First-principles data

r2SCAN shifted to the HSE06 gap predicts that Ca2NdBiO6 in R3 has an ordinary refractive index at 589 nm of 2.08 and a refractive index n$_c$ at 589 nm of 2.03. r2SCAN+rVV10 shifted to the HSE06 gap predicts that CAs$_2$O$_5$ in No. 1 has a RI at 589 nm (vibration direction 38° from a) of 1.76, a n(589 nm) at 20° from the b axis of 1.86 and a 589 nm refractive index for polarization 54° off the c-axis of 1.93. r2SCAN shifted to the HSE06 gap gives Na2TiSi4O11·2H2O in P4212 an ordinary refractive index at 589 nm of 1.55 and a refractive index n$_c$ at 589 nm of 1.58. r2SCAN+rVV10 shifted to the HSE06 gap predicts that C14H8Cl2N4O2 in C2/m has a refractive index for 589 nm light polarised parallel to the b-axis of 1.64, a 589 nm refractive index for polarization 19° off the c-axis of 1.82 and a RI at 589 nm (vibration direction 21° from a) of 1.97. r2SCAN+rVV10 shifted to the HSE06 gap predicts that C4H6AgN3O3S in P-1 has a RI at 589 nm (vibration direction 54° from a) of 1.60, a 589 nm refractive index for polarization 16° off the c-axis of 1.91 and a n(589 nm) at 23° from the b axis of 1.94. r2SCAN shifted to the HSE06 gap gives KTlCrO$_4$ in No. 63 an a-axis refractive index at 589 nm of 2.26, a refractive index for 589 nm light polarised parallel to the b-axis of 2.20 and a refractive index n$_c$ at 589 nm of 2.16. r2SCAN+U+rVV10 shifted to the HSE06 gap gives TiBr$_2$Cl in No. 38 an a-axis refractive index at 589 nm of 2.28, a refractive index for 589 nm light polarised parallel to the b-axis of 2.04 and a refractive index n$_c$ at 589 nm of 2.09. r2SCAN+rVV10 shifted to the HSE06 gap predicts that TiS$_2$ in No. 166 has an ordinary refractive index at 589 nm of 4.45 and a refractive index n$_c$ at 589 nm of 3.77. In the lab, TiS2 (P-3m1) shows a refractive index of 3.79 (at 589 nm, only one index listed) and a refractive index of 3.7. r2SCAN shifted to the HSE06 gap predicts that CuCd2F8 in C2/m has a RI at 589 nm (vibration direction 19° from a) of 2.51, a refractive index for 589 nm light polarised parallel to the b-axis of 2.15 and a 589 nm refractive index for polarization 39° off the c-axis of 2.41. r2SCAN+U shifted to the HSE06 gap gives La$_2$NiGeO$_6$ in No. 14 a refractive index along c* at a wavelength of 589 nm of 2.10, a n(589 nm) at 4° from the b axis of 2.11 and a RI at 589 nm (vibration direction 3° from a) of 2.13. r2SCAN+U+rVV10 shifted to the HSE06 gap gives Cs$_2$RbTiBr$_6$ in No. 59 an a-axis refractive index at 589 nm of 1.80, a refractive index for 589 nm light polarised parallel to the b-axis of 1.77 and a refractive index n$_c$ at 589 nm of 1.78. r2SCAN+rVV10 shifted to the HSE06 gap gives C$_4$H$_{16}$Fe$_3$N$_4$Se$_4$ in No. 15 a refractive index for 589 nm light polarised parallel to the b-axis of 2.27, a 589 nm refractive index for polarization 14° off the c-axis of 2.48 and a RI at 589 nm (vibration direction 45° from a) of 2.64. r2SCAN shifted to the HSE06 gap gives Hf$_2$Ni$_2$GaSb in No. 122 an ordinary refractive index at 589 nm of 4.44 and a refractive index n$_c$ at 589 nm of 4.76. r2SCAN+rVV10 shifted to the HSE06 gap predicts that C7H10N2O6 in C2/c has a 589 nm refractive index for polarization 29° off the c-axis of 1.60, a refractive index for 589 nm light polarised parallel to the b-axis of 1.65 and a RI at 589 nm (vibration direction 54° from a) of 1.74. r2SCAN+rVV10 shifted to the HSE06 gap predicts that SmHIBr in No. 160 has an ordinary refractive index at 589 nm of 2.32 and a refractive index n$_c$ at 589 nm of 2.24. r2SCAN shifted to the HSE06 gap gives Sr5VN5 in Pbcm an a-axis refractive index at 589 nm of 2.58, a refractive index for 589 nm light polarised parallel to the b-axis of 2.63 and a refractive index n$_c$ at 589 nm of 2.58.